First-principles data

Crystal	Symmetry	System	Functional	Remark	Result
SiC	F-43m	Al on Si's site at the perfect screw dislocation, Burgers vector 1/2⟨110⟩, line along ⟨110⟩, core structure: glide set, reconstructed with a double period, one defect per 12.3 Å of line	r2SCAN	not checked against measurements	(+1/0) transition level above the bulk valence band maximum for the defect at the dislocation core 0.42 eV; (0/-1) transition level above the bulk valence band maximum for the defect at the dislocation core 0.62 eV
InP	F-43m	Mn_In at the P-core Lomer edge dislocation, Burgers vector 1/2⟨110⟩, line along ⟨110⟩, glide plane (001), core structure: 5/7 ring, one defect per 16.7 Å of line	r2SCAN	not checked against measurements; the crystal between the cell's cores is strongly sheared	ε(0/-1) − E<sub>VBM</sub> in the bulk 0.17 eV
AlN	P6<sub>3</sub>mc	H replacing N at a mixed edge–screw threading dislocation with an a+c Burgers vector, Burgers vector 1/3⟨11-23⟩, line along [0001], glide plane (1-100), lowest core structure found, one defect per 10.0 Å of line	r2SCAN	not checked against measurements	(+2/0) transition level above the bulk valence band maximum for the defect at the dislocation core 2.48 eV; (0/-2) transition level above the bulk valence band maximum for the defect at the dislocation core 3.09 eV; ε(+2/0) − E<sub>VBM</sub> in the bulk 2.60 eV; ε(0/-1) − E<sub>VBM</sub> in the bulk 4.14 eV; ε(-1/-2) − E<sub>VBM</sub> in the bulk 4.74 eV
Ge	Fd-3m	Ag on Ge's site at the 90° Shockley partial, Burgers vector 1/6⟨112⟩, line along ⟨110⟩, glide plane (111), core structure: glide set, with the single-period reconstruction, one defect per 16.1 Å of line	r2SCAN	not checked against measurements	(0/-1) transition level above the bulk valence band maximum for the defect at the dislocation core 0.12 eV; ε(+1/0) − E<sub>VBM</sub> in the bulk 0.04 eV; ε(0/-1) − E<sub>VBM</sub> in the bulk 0.13 eV
GaP	F-43m	gallium vacancy in the phosphorus core of the 30° Shockley partial, Burgers vector 1/6⟨112⟩, line along ⟨110⟩, glide plane (111), core structure: glide set, with its core atoms paired along the line, one defect per 15.4 Å of line	HSE06 on r2SCAN geometries	not checked against measurements; includes the potential of a charged line, which depends on the cell; a neighbour fills the vacancy at the core or in the bulk	(+1/-1) transition level above the bulk valence band maximum for the defect at the dislocation core 0.87 eV; (-1/-2) transition level above the bulk valence band maximum for the defect at the dislocation core 1.14 eV; (-2/-3) transition level above the bulk valence band maximum for the defect at the dislocation core 1.22 eV